Simulation summary

r2SCAN+rVV10 predicts that the reaction C (second layer) + Si (top layer) → C (top layer) + Si (second layer) (direct exchange between the top two layers; the two bonded atoms swap places directly, with no adatom or vacancy to help) on clean Si(001)-(2×1) (2.36 nm² simulation cell) (remark: not checked against measurements; a bare dimer is flat rather than buckled in some state; a structure isn't fully relaxed; its electronic state is in doubt) has an activation barrier (from an intermediate) of 1.84 eV, a reverse barrier (from an intermediate) of 2.33 eV and an overall barrier (largest rise from any state to a later one) of 1.84 eV.
rev-vdW-DF2 with HSE06 band edges predicts that Mo on Ta's site in Ta3N5 (Cmcm) (on the 8f site with 6 N neighbours at a mean 2.09 Å, with the pure elements as reservoirs) (remark: not checked against measurements) has a formation energy with Fermi level in mid gap of 2.27 eV and a most stable charge with Fermi level in mid gap of 1 e.
ωB97X-D3(BJ) gives the gas-phase reaction HfI4 + Si(OH)(NH2)3 → Hf(OSi(NH2)3)I3 + HI (second reactant: a molecular model of a silanol on nitride; surface modeled: silicon nitride) a H-I distance (new bond in the second product) of 1.61 Å and a H-I Mayer bond order (new bond in the second product) of 0.99.
scalar-relativistic CCSD(T) predicts that a pair of neutral O and Si atoms in vacuum (lowest-lying state found, central collision (b = 0), energy in the centre-of-mass frame) (remark: not checked against measurements) has a distance of closest approach (at 1 eV) of 1.136 Å, a distance of closest approach (at 3 eV) of 1.110 Å, a distance of closest approach (at 10 eV) of 1.041 Å, a distance of closest approach (at 30 eV) of 0.925 Å, a distance of closest approach (at 100 eV) of 0.728 Å and a distance of closest approach (at 300 eV) of 0.4991 Å.
rev-vdW-DF2 gives the band of the Hf-N stretch of N bonded to two C and Hf (mixed with the rock of CH3 bonded to C; 2 modes per cell) at the reacting site after the step O-H* + O-Hf(NEtMe)3* → (O)2Hf(NEtMe)2* + HNEtMe (earlier: Hf(NEtMe)4 binds at O-H and loses NEtMe as HNEtMe) on amorphous SiO2 surface with 4.1 OH groups per nm² (slab model with a cell area of 1.5 nm²) (remark: one small patch, and a learned potential made the glass; the product may have lower forms) a mean length of the stretching bonds of 2.000 Å.
DFT-LDA predicts that anatase-phase TiO2 in which tellurium replaces 1 of the titanium atoms in 8 formula units (SG P-42m, σ_ij = 0, ideal anatase axes, a ≤ b) (remark: not checked against measurements) has a lattice constant a of 3.789 Å, a lattice constant b of 3.789 Å, a lattice constant c of 9.654 Å and a volume per formula unit of 34.64 Å³.
optB88-vdW//r2SCAN+rVV10 gives tetrakis(dimethylamido)hafnium adsorbed on a full inhibitor layer of iodoethane (bound by EtI → C2H4* + I* + ½ H2; 2.5 per nm²), less one molecule per cell, on bare Ru(0001) (1.57 nm² cell) (remark: not checked against measurements; the inhibitors move aside, over an unknown barrier) a molecular adsorption energy (negative if bound) of -0.82 eV.
r2SCAN + transition-state theory with r2SCAN vibrations predicts that Al5W (P6322) (0.2 at.% excess W) (remark: this method missed its lab check on diffusion in compounds; a lower path may exist) has a Arrhenius activation energy at 300 °C of the net-transport (not tracer) diffusivity of W (along c) of 3.24 eV, a log10 of the net-transport (not tracer) diffusivity of W in cm²/s at 100 °C (along c) of -47.3, a log10 of the net-transport (not tracer) diffusivity of W in cm²/s at 300 °C (along c) of -32.0, a log10 of the net-transport (not tracer) diffusivity of W in cm²/s at 400 °C (along c) of -27.8, a prefactor of the net-transport (not tracer) diffusivity of W (along c) of 0.0003 cm²/s and an activation volume of the net-transport (not tracer) diffusivity of W (along c) of 0.78 atomic volumes.
HSE06 + transition-state theory with a kT/h prefactor gives an O vacancy near the interface of amorphous Al2O3 on β-Ga2O3(-201) (0.7 Å into the amorphous Al2O3 from interface 2, total charge 0, reaction: the O vacancy + H2 → 2 H on its cations) (remark: one path at one site in one model; not checked against measurements) a log10 of the zero-point-corrected forward rate per second (at 125 °C) of 10.6, a log10 of the zero-point-corrected forward rate per second (at 400 °C) of 11.7, a log10 of the zero-point-corrected reverse rate per second (at 125 °C) of -9.6 and a log10 of the zero-point-corrected reverse rate per second (at 400 °C) of -0.2.
scalar-relativistic PBE0 predicts that a pair of neutral W and Pt atoms in vacuum (state: lowest found, energy reference: free atoms) (remark: not checked against measurements; lacks spin-orbit coupling, which matters here) has an interaction energy (1.8 Å apart) of 1.562 eV, an interaction energy (2 Å apart) of -2.370 eV and an interaction energy (2.2 Å apart) of -3.433 eV.
transition-state theory on r2SCAN+rVV10 predicts that MoO2Br2 adsorbed on a-MoO3 with 4.1 OH/nm² (Mo native oxide model) (1.46 nm² periodic slab model) (remark: not checked against measurements; one patch of a glass that a learned potential made) has a Arrhenius activation energy of molecular desorption (250 °C) of 0.85 eV, a log10 of the prefactor of molecular desorption in s⁻¹ (250 °C) of 17.7, a log10 of the rate constant of molecular desorption in s⁻¹ (150 °C) of 7.5, a log10 of the rate constant of molecular desorption in s⁻¹ (250 °C) of 9.5, a log10 of the rate constant of molecular desorption in s⁻¹ (350 °C) of 10.8 and a log10 of the rate constant of molecular desorption in s⁻¹ (450 °C) of 11.7.
PBE0-D3(BJ)/SMD//B3LYP-D4 gives rupture of the In–P bond of In(OH)2(H2O)-PH2 (a molecular model of InP) on attack by acetic acid in water (3 addl. explicit H2O, 1 M etchant, alt. path (not lowest found), ligand association at the metal first) (remark: this method missed its lab check; the metal has fewer neighbors than in many solids, so may react far more easily than its film; the metal may hold too few waters; ωB97M-V's barriers on metals are below measured ones) a Gibbs energy barrier at 25 °C (largest rise from the reactants or any minimum reached first) of 93.8 kJ/mol.
PBEsol ΔSCF on HSE06 geometries predicts that a Si atom (bonded to 4 O at 1.60 to 1.63 Å; 3.0 Å from the defect's centre; 5.7 Å into the amorphous SiO2 from the interface) at a Si dangling bond (backed by three O) (charge 0; spin moment 1 μB; 3.3 Å into the amorphous SiO2 from the interface) in a stack of Si(001)–SiO2 interface model 4 (remark: atoms' shifts narrowly missed their lab check; one small model of the interface; the mean of any spin-split line; the frozen core made Si's shifts 12% too large in test molecules; includes this model's interface dipole) has a core-level Si 2p binding-energy shift (relative to the mean line inside the Si without the defect) of 3.51 eV.
RPBE on rescaled rev-vdW-DF2 geometries predicts that substitutional Ni at the Cu site 1.0 Å below the Al-terminated θ-CuAl2(001) surface (remark: the same calculation in rev-vdW-DF2 missed its lab check on pure metals) has a substitution energy (Ni taken from ferromagnetic solid Ni, Cu returned to solid Cu) of -1.01 eV and a segregation energy (from the like site 3.5 Å deep, negative if this site is favored) of -0.02 eV.
ωB97M-V//r2SCAN+rVV10 gives GeH4 adsorbed on a free monolayer of MoS2 (coverage 0.72 per nm², intact) (remark: not checked against measurements) an adsorption energy (negative if bound) of -0.23 eV.
r2SCAN meta-GGA predicts that diffusion of the W_Sn-V_Sn complex in tetragonal rutile SnO2 (path: the lowest for long-range travel along one line, charge -2) (remark: not checked against measurements) has a lowest principal value of the saddle's elastic dipole less the ground state's orientation average (positive if it expands the crystal) of -10.0 eV, a middle principal value of the saddle's elastic dipole less the ground state's orientation average (positive if it expands the crystal) of -8.2 eV and a highest principal value of the saddle's elastic dipole less the ground state's orientation average (positive if it expands the crystal) of 21.2 eV.